DFT results

HSE06+D3 gives Al6Se5S [No. 156] (-3% isotropic strain within the (0001) plane) a calculated min. direct gap of 3.254 eV, a hole effective mass (harmonic mean over directions) of 0.684 m0, an E_strain of 18.27 meV atom⁻¹ and a direction-averaged in-plane stress σip (positive for tension) of -4.054 GPa.